Computed values

crystal	functional	grain boundary excess volume [Å]	area-specific resistance [fΩ m²]
Σ11(113) grain boundary in Ir with Si in hole 1 and C in hole 2 and B in hole 3, in a 2-fold cell	r2SCAN	1.30	0.996
Ru grain boundary on (20-21) with interstitial hole 1 occupied by O	r2SCAN	0.386	0.823
Σ = 5 (100) twist boundary in copper with carbon occupying interstice 2	r2SCAN	0.504	0.566
Σ5(310) grain boundary in copper with sulfur replacing the host atom at the small-volume site	r2SCAN	0.940	0.794
Σ17(223) grain boundary in Cu with S in hole 1 and C in hole 3 and its roomy atom taken out and S for its tight atom	r2SCAN	1.66	1.241
Σ19(331) boundary in iridium with carbon occupying interstitial position 1	r2SCAN	0.803	0.816
Mo Σ3(111) grain boundary	r2SCAN	0.283	0.748
(10-13) GB in ruthenium decorated with C in void 1 and missing its tightly packed Ru atom	r2SCAN	0.792	0.624
Σ9(114) boundary in tungsten with chlorine segregated to interstitial site 1	r2SCAN	0.885	1.685
S-decorated Mo Σ9(114) grain boundary (GB variant 2, interstitial site 2)	r2SCAN	0.710	1.290
Σ3(112) W grain boundary co-doped with H and N at interstitial positions 1 and 3 respectively	r2SCAN	0.634	1.879
Ru GB (20-21) with interstitial impurities (O at site 1, C at site 2)	r2SCAN	0.591	0.836
Ir Σ5(210) grain boundary with N at interstitial site 1	r2SCAN	0.684	0.879
Σ13(510) Mo grain boundary with O at interstitial site 1	r2SCAN	0.315	0.911
Σ3(112) twin boundary in W with Si occupying interstitial position 1	r2SCAN	1.14	1.950
Mo Σ7(123) GB + Cl_i (site 1)	r2SCAN	0.964	1.084